With SCAN+rVV10, we obtain for the (110) face of Nb2MoCo (P4/mmm, tetragonal) (8.9 Å film) (remark: doubtful) a work function of 4.70 eV.

With DFT-r2SCAN, we obtain for a neutral Ni-on-Pd antisite (next to 4 Fe, 6 Ni and 2 Pd) in Fe2Pd3Ni3 (Pmmm) (32-atom cell, from the pure elements) a formation energy of 0.12 eV.

Calculations on CsLi2Sb (Pmmn, orthorhombic) with DFT-HSE06 yield a calculated widest gap near the Fermi level of 1.384 eV and a calculated gap between filled and empty levels of 1.384 eV.

With MS1, we obtain for Na substituting for Ba (site 2 of 2) in Ba3HfSn2O9 (P-3m1) (1 in 9) (remark: doubtful) a net spin moment of the cell of 1 μB.